Calculated properties

[r2SCAN+rVV10] Ti on Mo's site beside O on S's site in free-standing monolayer 2H-MoS2 (remark: such values missed their lab check): transition level above valence band (-1/-2) = 1.81 eV, transition level below conduction band (-1/-2) = -0.04 eV, transition level relative to the vacuum level (-1/-2) = -4.35 eV
[ωB97M(2)//PBE0-D3(BJ)] gas-phase reaction MoCpH(CO)3 + H2 → MoH2(CO)3 + CpH (remark: not checked against measurements; the saddle lies below the separated products; oxidative addition wasn't searched): activation enthalpy at 298 K (one step, from separated reactants) = 269.0 kJ/mol
[CCSD(T)//ωB97X-D3(BJ)] the gas-phase dissociation SeH(NHMe) → SeH + NHMe (remark: not checked against measurements): bond dissociation energy at 0 K = 2.20 eV
[HISS] ordered Hf0.5Zr0.5O2 in Pc, Ga substitutional on Hf (Ga_Hf), net spin 1 μB at charge 0 and 0 μB at charge -1 (remark: the same atoms are lower as another defect): mass-weighted displacement ΔQ between the charge states (0/-1) = 3.44 amu^½ Å, largest displacement of an atom between the charge states (0/-1) = 0.25 Å
[CCSD(T)//ωB97X-D3(BJ)] the gas-phase dissociative ionization e⁻ + MoCl2(NMe2) → MoCl2 + NMe2⁺ + 2 e⁻ (remark: not checked against measurements; a ground state's spin is unsure; the ion is taken intact, though it has a lower isomer): thermochemical threshold energy at 0 K = 12.46 eV
[DFT-r2SCAN] monoclinic ZrO2 in P21/c, Ca on Zr's site, net spin 1 μB at charge -1 and 0 μB at charge -2 (remark: one charge is never the lowest (negative U)): mass-weighted displacement ΔQ between the charge states (-1/-2) = 1.92 amu^½ Å, largest displacement of an atom between the charge states (-1/-2) = 0.14 Å
[HSE06 + Boltzmann transport with a constant mean free path] LiRh2Si2 in P4/mbm, r2SCAN structure (remark: not checked against measurements): transverse orbital magnetoresistance Δρ/ρ (averaged over three axes, with field times mean free path at 100 T nm) = 1.8 %, transverse orbital magnetoresistance Δρ/ρ (averaged over three axes, with field times mean free path at 1000 T nm) = 38 %, longitudinal orbital magnetoresistance Δρ/ρ (averaged over three axes, with field times mean free path at 100 T nm) = 0.85 %, longitudinal orbital magnetoresistance Δρ/ρ (averaged over three axes, with field times mean free path at 1000 T nm) = 17 %
[CCSD(T) with measured sublimation enthalpies] reaction Rh(CH2CHCHCH2)Cp(g) + 5/11 (CH3)3CNH2(g) → Rh(s) + 57/22 CH2CHCHCH2(g) + 5/11 HCN(g): reaction enthalpy at 298 K = 1.61 eV
[DLPNO-CCSD(T)/CBS//B3LYP-D4 plus ωB97M-V/SMD solvation with no outer waters] displacement of H2O from [In(H2O)6]³⁺ by C2H3N3 to form [In(C2H3N3)(H2O)5]³⁺ in aqueous solution, ligand, in any protonation state: 1,2,4-triazole (remark: the same calculation in ωB97M-V/SMD missed its lab check; the method's mean absolute error on like measurements is 9.5 log units): log10 of the binding constant at 25 °C = 1.7
[rev-vdW-DF2//r2SCAN+rVV10] bare (110) surface of rutile TiO2, reaction Ti(hfac)4* + 4 H* (on O) → Ti vacancy holding 4 H + Ti(hfac)4(g) at a top Ti atom (originally bonded to 5 O), 1.15 nm² cell (remark: not checked against measurements; crowded by its periodic images; sensitive to the slab's thickness): desorption energy of the etch product = 1.47 eV
[RPBE//rev-vdW-DF2] the reaction CHCHCH* → C2H2* + CH* on Si-terminated MnP-type RhSi(011) (axes b < a < c): activation barrier from the adsorbed reactant = 2.28 eV
[LAK + Boltzmann transport with a constant relaxation time] Pt5SiSb in P4/mmm, r2SCAN structure (remark: the same calculation in r2SCAN missed its lab check on Hall coefficients for a constant mean free path): ordinary weak-field Hall coefficient at 295 K (negative if electron-like) (field along a) = -2.07 ×10⁻¹⁰ m³/C, ordinary weak-field Hall coefficient at 295 K (negative if electron-like) (field along c) = 1.62 ×10⁻¹⁰ m³/C, ordinary weak-field Hall coefficient at 295 K (negative if electron-like) (averaged over directions) = -0.840 ×10⁻¹⁰ m³/C
[DFT-r2SCAN] layer-ordered wurtzite AlN with dopants filling adjoining basal planes in succession (Mg on 12.5% and Hf on 12.5% of all cation sites), stress-free, Al36Mg6Hf6N48 cell (remark: the same calculation in r2SCAN+rVV10 missed its lab check): electromechanical coupling kt² = 5.5 %
[ωB97M-V//ωB97X-D3(BJ)] gaseous RuO2(OH)⁺, singlet, cation of: hydroxodioxoruthenium: electronic energy of the triplet relative to the singlet = 0.19 eV
[RPBE ΔSCF on r2SCAN+rVV10 geometries] clean (111) surface of platinum, Cl atom (in Cl2MoO; bonded to Mo; one of 2 alike) of the adsorbed product of the step MoO2Cl2 → MoOCl2* + O*, coverage 0.94 per nm² (remark: not checked against measurements; the program warned about the relaxation's electronic state; the product may have lower forms): core-level Cl 2p3/2 binding-energy shift (relative to Cl bonded to Mo in gaseous MoO2Cl2, after adding the adsorbate-free surface's work function) = -2.94 eV
[DFT-HSE06] zincite (ZnO), Al substitutional on Zn adjacent to a Zn-site vacancy (Al_Zn–V_Zn), in the lowest form on its migration path (remark: a rival form or path lies close; not checked against measurements): lowest principal value of the elastic dipole (positive if it expands the crystal) (charge -1, Fermi level at the valence band top) = -3.3 eV, middle principal value of the elastic dipole (positive if it expands the crystal) (charge -1, Fermi level at the valence band top) = -2.7 eV, highest principal value of the elastic dipole (positive if it expands the crystal) (charge -1, Fermi level at the valence band top) = -1.2 eV